K2SnAs2O6 in R-3m by HSE06 => electronic permittivity 3.21, lowest optical vibration at Γ 62 cm⁻¹, highest vibration at Γ, with the longitudinal shift 783 cm⁻¹
CaSbS2I in C2/m by r²SCAN => electronic permittivity 6.49
Ti₅La₅NaO₁₈ in R3, no. 146 by r²SCAN => electronic permittivity 5.55, lowest optical vibration at Γ 59 cm⁻¹, highest vibration at Γ, with the longitudinal shift 808 cm⁻¹, mean frequency of the polar vibrations 103 cm⁻¹
KB₂F₇ in P1, no. 1 by r²SCAN => electronic permittivity 1.78
RbAgTa2O6 in Fm-3m by LDA => electronic permittivity 6.20, lowest optical vibration at Γ -103 cm⁻¹, highest vibration at Γ, with the longitudinal shift 940 cm⁻¹
Mg₂SrAs₂ in P3̄m1, no. 164 by HSE06 => electronic permittivity 7.49, lowest optical vibration at Γ 108 cm⁻¹, highest vibration at Γ, with the longitudinal shift 301 cm⁻¹
ScRbO₂ in P6₃/mmc, no. 194 by r²SCAN => electronic permittivity 3.76, lowest optical vibration at Γ 70 cm⁻¹, highest vibration at Γ, with the longitudinal shift 601 cm⁻¹
BaN₆ in P2₁/m, no. 11 by r²SCAN => electronic permittivity 2.93, lowest optical vibration at Γ 43 cm⁻¹, highest vibration at Γ, with the longitudinal shift 2240 cm⁻¹, mean frequency of the polar vibrations 136 cm⁻¹
TlAsTe₂ in R3̄m, no. 166 by r²SCAN => electronic permittivity 31.44, lowest optical vibration at Γ 22 cm⁻¹
IrSbAs in P2₁/c, no. 14 by r²SCAN => electronic permittivity 21.82, lowest optical vibration at Γ 81 cm⁻¹, top vibration frequency 255 cm⁻¹
Cs₂Te₃ in Cmc2₁, no. 36 by r²SCAN => electronic permittivity 7.49
CuNaTe in P6₃/mmc, no. 194 by r²SCAN => electronic permittivity 7.65